Computed values

## Bi3InTa4O16 (bismuth indium tantalum oxide) (P1)
r2SCAN meta-GGA results
energy separation between the two highest valence bands: 0.21 eV

## BaCa2SbAs (P4mm)
r²SCAN+rVV10 results
energy separation between the two highest valence bands: 0.29 eV

## C6H6N4O2 (P-1)
r²SCAN+rVV10 results
energy separation between the two highest valence bands: 0.10 eV

## Mg2HgTe3 (magnesium mercury telluride) (Cc)
r²SCAN+rVV10 results
energy separation between the two highest valence bands: 0.00 eV

## Sr4PbCeO8 (strontium lead cerium oxide) (P2/m)
r2SCAN meta-GGA results
energy separation between the two highest valence bands: 0.15 eV

## BaPbHgO2I2 (Cm)
r²SCAN+rVV10 results
energy separation between the two highest valence bands: 0.12 eV

## ZnAlPSe (R3m)
r2SCAN meta-GGA results
energy separation between the two highest valence bands: 0.00 eV

## CsNaCdSe2 (I-4m2)
r²SCAN+rVV10 results
energy separation between the two highest valence bands: 0.09 eV

## C20H28N2O10 (P-1)
r²SCAN+rVV10 results
energy separation between the two highest valence bands: 0.01 eV

## CsAuSiSe3 (C2/m)
r²SCAN+rVV10 results
energy separation between the two highest valence bands: 0.14 eV

## Zn2Sc2O5 (zinc scandium oxide) (R3m)
r2SCAN meta-GGA results
energy separation between the two highest valence bands: 0.00 eV

## Tl2Dy2ZrSe6 (thallium dysprosium zirconium selenide) (C2/m)
r²SCAN+rVV10 results
energy separation between the two highest valence bands: 0.54 eV

## YAgO2 (yttrium silver oxide) (R-3m)
r2SCAN meta-GGA results
energy separation between the two highest valence bands: 0.53 eV

## ZnTiSb2O6 (Pm)
r2SCAN meta-GGA results
energy separation between the two highest valence bands: 0.00 eV

## Sr4P2O (P2_1/m)
r²SCAN+rVV10 results
energy separation between the two highest valence bands: 0.38 eV

## As2P (P1)
r2SCAN meta-GGA results
energy separation between the two highest valence bands: 0.09 eV